Simulation summary

crystal	case	method	remark	energy change on adsorption of the intact reactant (negative if bound) [eV]	ΔE_rxn from isolated reactants to product [eV]	reaction energy ΔE at the best site identified (product minus isolated reactants) [eV]
(110)-oriented silicon in which every top surface atom carries one H atom	etch step (*Si)(*SiH)SiF2 + HF(g) → (*Si)SiF3 + *SiH2 (HF breaking the Si-Si chain bond; once the site has reacted with 1 HF), 1.25 nm² cell	HSE06-D3(BJ)//r2SCAN+rVV10	not checked against measurements	-0.25	-0.56	-0.70